{"compound": "trigonal WHfBaO6", "space_group": "P312", "method": "DFT-r2SCAN", "E_f [eV/atom]": -3.10}
{"compound": "orthorhombic ordered In0.8Al0.2N", "space_group": "Cmc2_1", "method": "DFT-r2SCAN", "E_f [eV/atom]": -0.39}
{"compound": "triclinic V2ZrS5", "space_group": "P-1", "method": "r2SCAN+rVV10", "E_f [eV/atom]": -1.43}
{"compound": "hexagonal NbLa3S5", "space_group": "P6_3/mcm", "method": "r2SCAN+rVV10", "E_f [eV/atom]": -2.13}